Calculated properties

ZnCa3F8 in Pm-3m | SevenNet-0 (machine-learned potential) (remark: doubtful: the cell and its end members may not have kept one structure) | energy of mixing ΔE_mix (reference states: CaF2 and ZnF2, both in space group Fm-3m) 18.89 meV per atom